DFT results

With r²SCAN, we obtain for ferropseudobrookite (ferrous dititanate) an E_form of -2.84 eV per atom.
Calculations on Ir3Ni in I4/mmm, tetragonal with r²SCAN yield an E_form of 0.01 eV per atom.